A Ga atom (neighbours O at 1.73, 1.79 and 1.81 Å; nearest metal Ga at 2.96 Å; 2.45 Å from the defect) at an O vacancy (charge +2; the missing O was bonded to 1 In and 1 Ga; nearest metals In at 2.4 Å, Ga at 2.5 Å, In at 3.0 Å, Ga at 3.3 Å and Zn at 3.3 Å) in a-InGaZnO4 (low density, 4.75 g/cc) was studied in LAK ΔSCF on r²SCAN geometries (remark: not checked against measurements; a learned potential made the glass; includes a lasting rearrangement of the glass; without the cell's charged background, about 0.2 eV higher per unit of positive charge), where its Ga 2p binding energy relative to the average for gallium in the defect-free film equals 1.01 eV.